We ran r2SCAN meta-GGA on strontium palladium copper germanide (Sr2Pd3CuGe4) (P-4m2) and found that its maximum ρλ over the transport axes is 18.0 ×10⁻¹⁶ Ω m².